PET-OMat-S (machine-learned potential) predicts that a sheet of InSe has a wavenumber of the lowest-lying optical phonon at the Brillouin zone centre (negative if imaginary) of 31.17 cm^-1.
DFT-PBEsol gives AlNO4 (space group P21) a wavenumber of the lowest-lying optical phonon at the Brillouin zone centre (negative if imaginary) of 66.20 cm^-1, a one-third of the trace of the high-frequency dielectric tensor of 2.735 and an orientationally averaged refractive index in the long-wavelength limit of 1.654.
MACE-MPA-0 (machine-learned potential) gives Cd2AsI (space group P-6m2) a wavenumber of the lowest-lying optical phonon at the Brillouin zone centre (negative if imaginary) of 21.20 cm^-1.
DFT-PBEsol predicts that Ge2SSe (space group R-3m) has a wavenumber of the lowest-lying optical phonon at the Brillouin zone centre (negative if imaginary) of -80.83 cm^-1.
PBE+D3(BJ) gives MgZnI4 (space group P2/m) a wavenumber of the lowest-lying optical phonon at the Brillouin zone centre (negative if imaginary) of 46.04 cm^-1, a one-third of the trace of the high-frequency dielectric tensor of 5.127 and an orientationally averaged refractive index in the long-wavelength limit of 2.264.
PET-OMAD-S (machine-learned potential) predicts that B3NPAs (space group P3m1) has a wavenumber of the lowest-lying optical phonon at the Brillouin zone centre (negative if imaginary) of 153.9 cm^-1.
rigid-ion Morse (force field) predicts that SnSiO4 (space group Cmmm) (ε_biax = -1.5% in the (100) plane) has a wavenumber of the lowest-lying optical phonon at the Brillouin zone centre (negative if imaginary) of -162.8 cm^-1.
MACE-MPA-0 (machine-learned potential) gives RuCu (space group C2/m) a wavenumber of the lowest-lying optical phonon at the Brillouin zone centre (negative if imaginary) of 105.1 cm^-1.
SevenNet-l3i5 (machine-learned potential) gives ZnO (under uniaxial strain of +2% in the [1-100] direction, other dimensions fixed) a wavenumber of the lowest-lying optical phonon at the Brillouin zone centre (negative if imaginary) of 92.69 cm^-1.
DFT-PBE predicts that SiGe (space group P-6m2) ([11-20] axis strained uniaxially by -1.6%) has a wavenumber of the lowest-lying optical phonon at the Brillouin zone centre (negative if imaginary) of 52.05 cm^-1.
DFT (LDA) gives α-SnSe a wavenumber of the lowest-lying optical phonon at the Brillouin zone centre (negative if imaginary) of 30.24 cm^-1.
DFT-PBEsol predicts that LaGa2 (space group P6/mmm) (remark: doubtful) has a wavenumber of the lowest-lying optical phonon at the Brillouin zone centre (negative if imaginary) of 61.49 cm^-1.
DFT (LDA) gives TaNbC2 (space group P-6m2) a wavenumber of the lowest-lying optical phonon at the Brillouin zone centre (negative if imaginary) of 125.2 cm^-1.
DFT-PBEsol gives CdZn2O3 (space group Imm2) (-0.75% biaxial strain in the (001) plane) a wavenumber of the lowest-lying optical phonon at the Brillouin zone centre (negative if imaginary) of 72.76 cm^-1.
vdW-DF-cx predicts that In3GaAs2Sb2 (space group R3m) has a wavenumber of the lowest-lying optical phonon at the Brillouin zone centre (negative if imaginary) of 28.75 cm^-1.
PET-OMAD-S (machine-learned potential) predicts that Hg6TeS2Se3 (space group C2) has a wavenumber of the lowest-lying optical phonon at the Brillouin zone centre (negative if imaginary) of 15.05 cm^-1.
PET-OMat-S (machine-learned potential) predicts that NiCu7 (space group C2/m) has a wavenumber of the lowest-lying optical phonon at the Brillouin zone centre (negative if imaginary) of 119.1 cm^-1.
DFT-PBEsol gives Cs2ClBr (space group P4/mmm) (+3% biaxial strain in the (001) plane, other dimensions held) a wavenumber of the lowest-lying optical phonon at the Brillouin zone centre (negative if imaginary) of 27.15 cm^-1, a one-third of the trace of the high-frequency dielectric tensor of 2.966, an orientationally averaged refractive index in the long-wavelength limit of 1.722 and a Δn (ne − no) of -0.002.
PET-OMAD-S (machine-learned potential) gives In5BN6 (space group Cm) a wavenumber of the lowest-lying optical phonon at the Brillouin zone centre (negative if imaginary) of -453.4 cm^-1.
Measurements on unstrained TlI (Cmcm) find an electronic permittivity of 7.7 (square of refractive index, labelled sodium D line). DFT-PBE predicts that TlI (space group Fm-3m) (ε_biax = +0.5% in the (001) plane) has a wavenumber of the lowest-lying optical phonon at the Brillouin zone centre (negative if imaginary) of 38.73 cm^-1 and a one-third of the trace of the high-frequency dielectric tensor of 5.452.
MACE-MPA-0 (machine-learned potential) predicts that FePd4 (space group R-3m) has a wavenumber of the lowest-lying optical phonon at the Brillouin zone centre (negative if imaginary) of 56.76 cm^-1.
MACE-MPA-0 (machine-learned potential) gives Pb2SSe (space group P4/mmm) ([001] axis strained uniaxially by +2%) a wavenumber of the lowest-lying optical phonon at the Brillouin zone centre (negative if imaginary) of -63.87 cm^-1.
GFN1-xTB (tight binding) gives GaAl2As3 (space group P3m1) (ε_biax = -2.4% in the (0001) plane) a wavenumber of the lowest-lying optical phonon at the Brillouin zone centre (negative if imaginary) of 38.50 cm^-1.
PET-MAD-S 1.6 (machine-learned potential) predicts that Si-III (P = 3 GPa) has a wavenumber of the lowest-lying optical phonon at the Brillouin zone centre (negative if imaginary) of 168.7 cm^-1.
DFT-PBEsol gives BaTiO3 (space group Pm-3m) (at the lattice parameters of PbTiO3) (remark: doubtful) a wavenumber of the lowest-lying optical phonon at the Brillouin zone centre (negative if imaginary) of -64.29 cm^-1.
SevenNet-0 (machine-learned potential) gives Fe2CoNi (space group R-3m) a wavenumber of the lowest-lying optical phonon at the Brillouin zone centre (negative if imaginary) of 80.81 cm^-1.
DFT-PBE predicts that InGaAl4Sb6 (space group P3m1) has a wavenumber of the lowest-lying optical phonon at the Brillouin zone centre (negative if imaginary) of 27.07 cm^-1.
Experiment gives unstrained PbF2 (fluorite, Fm-3m) an electronic permittivity of 2.9 (approximate value). Experiment gives unstrained PbF2 (β, Fm-3m) a refractive index of 1.731 (high-frequency electronic limit, n infinity). DFT-PBEsol gives PbF2 (space group Fm-3m) (ε_biax = +3% in the (111) plane) a wavenumber of the lowest-lying optical phonon at the Brillouin zone centre (negative if imaginary) of 78.23 cm^-1, a one-third of the trace of the high-frequency dielectric tensor of 3.376, an orientationally averaged refractive index in the long-wavelength limit of 1.837 and a Δn (ne − no) of 0.008.
MACE-MPA-0 (machine-learned potential) gives WTeO6 (space group P4/mmm) a wavenumber of the lowest-lying optical phonon at the Brillouin zone centre (negative if imaginary) of 34.03 cm^-1.
MACE-MPA-0 (machine-learned potential) predicts that GaInAl2O6 (space group P-3m1) has a wavenumber of the lowest-lying optical phonon at the Brillouin zone centre (negative if imaginary) of 93.75 cm^-1.
DFT-PBE gives a nanosheet of GeSSe a wavenumber of the lowest-lying optical phonon at the Brillouin zone centre (negative if imaginary) of 121.4 cm^-1.
rVV10 gives GeSnBr4 (space group P4/nmm) a wavenumber of the lowest-lying optical phonon at the Brillouin zone centre (negative if imaginary) of -67.05 cm^-1.